DFT results

| Compound | Symmetry | Method | Remark | Result |
|---|---|---|---|---|
| F-43m NbRuSb(100) on Fm-3m CaSe(100), fit 2 | - | r²SCAN+rVV10 with HSE06 band edges | - | ΔE$_{v}$ (NbRuSb relative to CaSe) 1.78 eV; ΔE$_{c}$ (NbRuSb relative to CaSe) -0.0751 eV |
| P2$_{1}$/c Ag$_{2}$SiS$_{3}$(001)/P6$_{3}$/mmc InGaO$_{3}$(10-12) heterointerface | - | r²SCAN+rVV10 with HSE06 band edges | - | ΔE$_{v}$ (Ag$_{2}$SiS$_{3}$ relative to InGaO$_{3}$) 2.81 eV; ΔE$_{c}$ (Ag$_{2}$SiS$_{3}$ relative to InGaO$_{3}$) 2.03 eV |
| rhombohedral Ca$_{2}$MgNi$_{16}$ | R3m | r²SCAN | - | theoretical density 7.24 g cm⁻³; decomposition energy (negative if stable) 16 meV atom⁻¹; cohesion energy 4.29 eV per atom; density of states at the Fermi level 0.99 per eV per atom |
| Fm-3m Au(100) on P4/nmm BaZrN2(001) | - | r²SCAN+rVV10 with HSE06 band edges | this method failed a lab check: a barrier's change between two metals on one substrate | n-SBH 1.67 eV; p-SBH 0.317 eV |